At the DFT (LDA) level, a neutral Ge vacancy in a sheet of Ge6SnSe8 (30-atom cell, from the pure elements) (remark: doubtful: it includes the strain energy of another functional's geometry) shows a formation enthalpy of 1.0 eV.
According to DFT (LDA), Ti₂TaSn in #123 has an electronic density of states near the Fermi level (within about 0.2 eV) of 0.747 states/eV per atom and an average band velocity magnitude at EF of 3.410 10⁵ m/s.
At the r2SCAN+D3(BJ) level, Zn replacing Na (site 1 of 2) in weberite-type Na₂Te₂O₇ (sublattice concentration 1/8) shows an energy of substitution of 1.6 eV.
According to HISS, neutral Te on the Cd site (next to 1 Se and 3 Te) in Mg₂Cd₂Se₃Te in #160 (32-atom simulation cell) has a calculated widest DOS gap near the Fermi level EF of 1.540 eV and a calculated ε(lowest unoccupied) − ε(highest occupied) of 1.540 eV.
According to DFT-PBEsol, Sc₂Zr₂N₃ in #12 has a calculated band gap of 0.0 eV.
At the HSE12s level, the FeIr₅(010) surface in #8 (8.1-Å-thick slab) shows an electronic density of states near the Fermi level (within about 0.2 eV) of 0.609 states/eV per atom, a spin polarization near the Fermi level of 1.51 % and a largest local magnetic moment (spin contribution) of 3.876 Bohr magnetons.
According to hybrid DFT (HSE06), La₂ScAlO₆ in #148 has a formation energy of -3.6 eV/atom.
According to DFT-PBEsol, In₂AsPS₆ in #44 has a conduction-band effective mass of 0.28 m_e.